Calculated properties

With r2SCAN, we obtain for monoclinic Al5Co2Ti4 (P2/m, monoclinic) a calculated band gap Eg of 0.00 eV.